Q: What does evGW0 from r2SCAN give for chalcopyrite cadmium germanium phosphide in I-42d, No. 122?
A: The minimum direct band gap (evGW0) is 1.73 eV.
Measurements on CdGeP2 (I-42d) find a band gap of 1.8 eV (chalcopyrite, 298 K).

Q: What does evGW0 from PBE give for SrMg2As2 in I4/mmm, No. 139?
A: The minimum direct band gap (evGW0) is 2.11 eV.